## diiron boride (Fe2B) (I4/mcm), (101) face, 8.0-Å-thick slab
DFT (r2SCAN) results
average DOS within approximately ±0.2 eV of the Fermi level: 0.432 states/eV per atom
spin polarization around the Fermi energy: -31.85 %
largest local spin magnetic moment μ_spin: 2.683 Bohr magnetons

## Mn3Ir (P63/mmc), (0001) surface, 8.0 Å film
vdW-DF-cx results
remark: doubtful
average DOS within approximately ±0.2 eV of the Fermi level: 1.195 states/eV per atom

## MnP-type palladium monosilicide(001) surface (Pnma), 18.3-Å-thick slab
DFT-PBE results
average DOS within approximately ±0.2 eV of the Fermi level: 0.338 states/eV per atom

## MnFePdSi, (110) film, about 8 Å thick, with Cr for the outermost Fe
DFT-PBEsol results
average DOS within approximately ±0.2 eV of the Fermi level: 0.536 states/eV per atom
spin polarization around the Fermi energy: 20.85 %
largest local spin magnetic moment μ_spin: 3.733 Bohr magnetons